DFT results

Compound; Case; Theory; Minimum non-bonding separation of adsorbate W from surface S [Å]; Largest change in d(W–Cl) from the free to the adsorbed molecule [Å]; Largest change in d(W–O) from the free to the adsorbed molecule [Å]
WOCl4 adsorbed on a free monolayer of MoS2; coverage 0.72 per nm², intact; r2SCAN+rVV10; 3.91; 0.004; -0.001